{"formula": "AlN(10-10) surface with every topmost Al capped by one NH2 and every topmost N by one H", "case": "Cl atom (bonded to Zr; one of 4 alike) of intact adsorbed ZrCl4, surface coverage 1.08 nm⁻²", "xc": "PBEsol ΔSCF on r2SCAN+rVV10 geometries", "remark": "not checked against measurements", "Cl 2p3/2 core-electron binding energy shift (ΔCEBE) relative to Cl bound to Zr in an isolated ZrCl4 molecule [eV]": -3.51}
{"formula": "C2H2 adsorbed on the TiSi2 (131) facet terminated by silicon and titanium (C54 structure, a axis shortest, c axis longest)", "xc": "detailed balance with unit sticking on RPBE//rev-vdW-DF2", "remark": "the same calculation in rev-vdW-DF2 missed its lab check on binding energies", "log10 of the rate constant for desorption in s⁻¹ at 200 °C": -6.0, "log10 of the rate constant for desorption in s⁻¹ at 300 °C": -1.9, "log10 of the rate constant for desorption in s⁻¹ at 400 °C": 0.9}
{"formula": "amorphous Si2N2O with 1.7 × 10¹⁴ NH2/cm², 3.4 × 10¹⁴ OH/cm² and 3.4 × 10¹⁴ NH/cm²", "case": "etch step (*O)SiF3 + HF(g) → *OH + SiF4(g) (HF breaking the last Si-O back bond, with a neighbouring group of the surface as the proton's relay; once the site has reacted with 2 HF; the site also has a dative bond to *NH2), at the Si whose 1.77 Å bond ruptures, initially bound to F at 1.64, 1.64 and 1.67 Å, N at 1.74 Å and O at 1.77 Å, lateral cell area 1.18 nm²", "xc": "RPBE//r2SCAN+rVV10", "remark": "r2SCAN+rVV10 missed its lab check on barriers; a higher saddle may lie on the way; its edge-sharing tetrahedra may be unusually reactive; one patch of a glass that a learned potential made; one site of one small amorphous model; other bonds change too; the reference surface relaxed to a lower form; the surface is metastable, as it has a lower form", "activation energy from the adsorbed state [eV]": 1.36, "relative TS energy (separated reactants = 0) [eV]": 1.07, "energy barrier for the back reaction from the adsorbed product complex [eV]": 1.93}
{"formula": "Ru", "sg": "P6_3/mmc, hexagonal", "case": "complex of an interstitial N atom and a substitutional S_Ru defect, supercell of 96 sites, d_pair = 2.53 Å, no host neighbors in common, CN(N–Ru) = 5", "xc": "PBEsol on rescaled r2SCAN geometries", "remark": "not checked against measurements; the interaction reaches far, so further shells and periodic images may matter", "binding energy (positive for attraction) [eV]": 0.939}
{"formula": "C", "sg": "Fd-3m", "case": "As on C's site next to Mg on C's site, charge 0, spin 1/2, about C3v symmetry, nucleus: C with 3 C at 1.48 to 1.57 Å and 1 Mg at 1.82 Å, 2.48 Å from the atom with the most spin, mean of 3 alike", "xc": "PBEsol on HSE06 geometries", "isotropic HFCC for ¹³C [MHz]": 35.1, "axial component b of the carbon-13 hyperfine tensor (A∥ = a + 2b) [MHz]": 15.2, "site spin magnetisation (Voronoi-cell integration) [electrons]": 0.125}
{"formula": "α-cristobalite SiO2(101) with 4.9 single silanols per nm²", "case": "band of the Si-O stretch of OH bonded to Si (mixed with the bend of OH bonded to Si; motion of the slab's own bonds; the lower in wavenumber of 2 such; one mode per cell) at the reacting site before the step O-MoCl4* + SiH4 → O-MoHCl3* + SiH3Cl (earlier: MoCl5 binds at O-H and loses Cl as HCl), 1.6 nm² cell", "xc": "rev-vdW-DF2", "remark": "not checked against measurements", "integrated IR absorption intensity per cell, polarised along the surface normal [km/mol]": 11}
{"formula": "scission of surface-bound SiH(CH3)3 into surface-bound SiH(CH3)2 and CH3 on Ir(111) predosed with Cl to 7.8 atoms/nm²", "case": "A = 1.03 nm²", "xc": "harmonic transition-state theory on RPBE//rev-vdW-DF2", "remark": "the saddle has no imaginary mode on a rigid slab; the layer rearranges into a higher form than its reference, and a lower one may exist; the search may have missed a lower arrangement of the layer; the saddle is mainly another motion than the bond's breaking; may be too fast, as any rise to the separated fragments isn't counted", "log10 of the reactive uptake coefficient at 300 °C, excluding site blocking by the layer": -41.2}
{"formula": "bare MgO(100) surface", "case": "surface O atom (bonded to 3 Mg, and to Al of the adsorbate; 0.3 Å above the adsorbate-free surface's top heavy atom) beside the adsorbed product of the step AlMe3 → AlMe2* + Me*, surface coverage 0.71 nm⁻²", "xc": "r2SCAN+rVV10", "remark": "the product may have lower forms", "O-Mg bond length (min) [Å]": 2.10, "maximum O–Mg bond length [Å]": 2.30, "O–Al bond length to the adsorbate [Å]": 1.88}
{"formula": "zinc-blende ZnSe", "case": "Se_Zn defect, N↑ − N↓ equivalent to 0 μB at q = +2 and 1 μB at q = +1", "xc": "DD-r2SCAN", "generalised configuration coordinate offset ΔQ between the +2 and +1 charge states [amu^½ Å]": 5.37, "largest atomic displacement between the +2 and +1 charge states [Å]": 0.52}
{"formula": "amorphous InGaZnO4 (cooled at 3 K/ps)", "case": "O atom (neighbours Ga at 1.84 Å (which has 4 O), In at 2.16 Å (4 O), In at 2.19 Å (6 O), In at 2.44 Å (6 O); 2.66 Å from the defect) at an O vacancy (charge +2; the missing O was bonded to 2 In, 1 Ga and 1 Zn; nearest metals Zn at 2.3 Å, Ga at 2.3 Å, In at 2.4 Å, In at 2.4 Å and Zn at 3.7 Å)", "xc": "LAK with a full core hole on r2SCAN geometries", "remark": "such values missed their lab check; a learned potential made the glass", "change in oxygen K-edge X-ray absorption onset energy from that of the same atom without the defect [eV]": -0.07, "change in oxygen K-edge X-ray absorption centroid energy from that of the same atom without the defect [eV]": 0.16}
{"formula": "reaction TiCpCl3* → TiCpCl2* + Cl* on Al-terminated γ-TiAl(110) precovered with 5.8 C2H5 per nm²", "case": "A = 1.37 nm²", "xc": "rev-vdW-DF2", "remark": "the surface itself rearranges; the layer rearranges into a higher form than its reference, and a lower one may exist; may include a further rebuilding of the surface; a lower path, on which other bonds change too, may exist", "length of the breaking Ti-Cl bond in the transition state [Å]": 4.64, "magnitude of the imaginary frequency at the transition state in the rigid-slab approximation [cm^-1]": 49, "total net Bader charge of the adsorbed species in the TS geometry [e]": -0.87, "ZPE correction to the forward barrier [eV]": -0.04}
{"formula": "amorphous phase of In-Ga-Zn-O with 2:1:1 cation stoichiometry", "case": "O atom (bonded to 2 In and 1 Ga; 2.81 Å from the defect) at an O vacancy holding one H (charge -1; as H on metal; the missing O was bonded to 3 In and 1 Zn; nearest metals Zn at 1.7 Å, In at 1.9 Å, In at 2.0 Å, In at 2.4 Å and Ga at 3.7 Å)", "xc": "r²SCAN", "remark": "such values missed their lab check; a learned potential made the glass; it may ionize in a larger cell; metals trap two of the electrons, and in HSE06 such forms are almost never as stable as charge +1; the sign means little, as η is near 1", "NQCC C_Q for ¹⁷O [MHz]": 4.51, "quadrupole asymmetry parameter η": 0.96}
{"formula": "amorphous oxide of In and Zn in the atomic ratio 2:1", "case": "In atom (bonded to 5 O; 3.85 Å from the defect) at an O vacancy with one H 3.3 Å away (charge -1; as H on metal; the missing O was bonded to 3 In and 1 Zn; the metals nearest to the vacant site are In at 1.8 Å, In at 1.9 Å, In at 2.0 Å, In at 3.4 Å and In at 3.5 Å)", "xc": "HSE06 on r2SCAN geometries", "remark": "such values missed their lab check, which had only other elements; a learned potential made the glass; metals trap two of the electrons, and in HSE06 such forms are almost never as stable as charge +1", "¹¹⁵In NQCC (C_Q) [MHz]": 190}
{"formula": "alpha-Al2O3", "case": "H_i–Zn_Al complex, charge +1, spin 1/2, about C1 symmetry, nucleus: Al with 6 O at 1.83 to 2.11 Å, 1.98 Å from the atom with the most spin", "xc": "HSE", "e²qQ/h of ²⁷Al [MHz]": 6.00, "η": 0.43, "site spin magnetisation (Voronoi-cell integration) [electrons]": -0.006, "s contribution to the site's PAW-sphere spin magnetisation [electrons]": -0.001, "integrated p spin density inside the atomic PAW sphere [electrons]": -0.003, "Nd↑ − Nd↓ in the atom's PAW sphere [electrons]": -0.001}
{"formula": "monoclinic ZrO2", "case": "Pd_Zr defect, charge -1, spin 1/2, about C1 symmetry, nucleus: O with 3 Zr at 2.09 to 2.20 Å and 1 Pd at 2.25 Å, 2.25 Å from the atom with the most spin", "xc": "HSE", "¹⁷O principal hyperfine coupling constant (smallest in magnitude) [MHz]": -56.9, "¹⁷O principal hyperfine coupling constant (middle by magnitude) [MHz]": -56.9, "principal component of A(¹⁷O) with the largest absolute value [MHz]": -106, "A_iso^core(¹⁷O) [MHz]": 12.8}
{"formula": "CH2OH on Cp-precovered Mo(321) (2.4 Cp/nm²)", "case": "A = 1.67 nm²", "xc": "rev-vdW-DF2", "remark": "the layer has a lower arrangement that the search missed", "total net Bader charge summed over the adsorbate atoms [e]": -0.52, "ΔWF on adsorption [eV]": 0.01, "maximum harmonic vibrational wavenumber of the adsorbate [cm^-1]": 2971}